DFT results

## initially clean Si(100)-p(2×2) (asymmetric dimers) with 5.1 Br/nm² added, recoil ejection of Br from the surface, kick along the outward normal to the Br atom, which has 1 Br-Si bond to the surface and is outermost, 1.18 nm² cell at 0 K, one trajectory after a recoil of 4.966 eV
r2SCAN molecular dynamics results
outward normal displacement of Br at t = 16.03 fs: 0.54 Å
outward normal displacement of Br at t = 34.46 fs: 1.07 Å
outward normal displacement of Br at t = 52.82 fs: 1.51 Å
outward normal displacement of Br at t = 80.64 fs: 2.03 Å
outward normal displacement of Br at t = 112.44 fs: 2.50 Å
outward normal displacement of Br at t = 152.18 fs: 3.02 Å

## reconstructed bare m-HfO$_2$ (001), with O swapped for 2 Br at 0.9 nm⁻², recoil ejection of Br from the surface, kick along the outward normal to the Br atom, which has 3 Br-Hf bonds to the surface and lies 0.69 Å below the highest atom, 1.06 nm² cell at 0 K, one trajectory after a recoil of 6.328 eV
r2SCAN molecular dynamics results
outward normal displacement of Br at t = 136.81 fs: 3.54 Å